Task: estimate the rev-vdW-DF2 result for the formation of Ru(CH3C(O)CHC(CH2)O)(acac)* and H* from Ru(acac)2* on Ru(10-11) (acac: acetylacetonate).
Answer: C-H distance in the transition state (breaking bond) 1.41 Å, magnitude of the transition state's imaginary frequency (rigid slab) 696 cm-1, net Bader charge on the adsorbate in the transition state -1.21 e and zero-point correction to the forward barrier -0.10 eV